Calculated properties

crystal, space group, system, method, calculated E_gap [eV], lab value
orthorhombic AuAgHg2, Pmm2, "biaxial ε∥ = -2.25%, (001) plane", DFT (PBEsol), 0.00, -
trigonal Zn2NiO3, P-3m1, at the lattice parameters of Mn2NiO3, HSEsol, 2.52, -
orthorhombic scandium orthotantalate, Cmmm, "biaxial ε∥ = -1%, (100) plane", hybrid DFT (HSE06), 4.09, -
galena (PbS), Fm-3m, -, GW (G0W0 from PBE), 0.81, "band gap = 0.41 eV (cubic, 298 K)"
orthorhombic ordered Hf0.75Zr0.25O2, Pmm2, -, r2SCAN+rVV10, 5.00, -
tetragonal ordered Hf0.5Ti0.5O2, I41md, -, hybrid DFT (HSE06), 3.89, "Hf0.5Ti0.5O2 (orthorhombic, Pbcn): optical gap = 3.42 eV (nanostructure, nanocrystalline sputtered film, allowed indirect transition, optical transmission)"
monoclinic ordered Sn0.5Ge0.25Si0.25O2, P2/m, "(001) plane strained biaxially by -3%, remaining dimensions unchanged", hybrid DFT (HSE06), 4.26, -
orthorhombic Mo3ReS8, Imm2, "biaxial ε∥ = +1%, (010) plane", DFT (PBEsol), 0.00, -